DFT results

| formula | space group | case | method | remark | Fermi-contact hyperfine coupling a for silicon-29 [MHz] | anisotropic ²⁹Si hyperfine constant b (A∥ = a + 2b) [MHz] |
|---|---|---|---|---|---|---|
| 3C-silicon carbide | F4̄3m, #216 | vanadium incorporated on the Si sublattice, 3C polytype, charge -1, spin 1, about Td symmetry, nucleus: Si with 4 C at 1.85 to 1.90 Å, 3.09 Å from the atom with the most spin, mean of 12 alike | PBEsol on HSE06 geometries | not a gapped ground state in this method; the isotropic part lacks core polarization | -9.99 | -0.42 |